Simulation summary

Formula	System	Functional	Remark	Ni 2p3/2 binding energy (referenced to the Fermi level, calibrated to one measured line) [eV]
bare NiSi(010), in the setting Pnma, whose b is the shortest axis	surface Ni atom (bonded to 5 Si, and to B of the adsorbate; 0.1 Å below the adsorbate-free surface's top heavy atom) beside intact adsorbed BH3, coverage 0.89 per nm²	RPBE ΔSCF on r²SCAN+rVV10 geometries	its lab check passed, but had no case like this; the thin slab distorts; the surface is metastable, as it has a lower form; its calibration, in a metal, may not carry over	853.09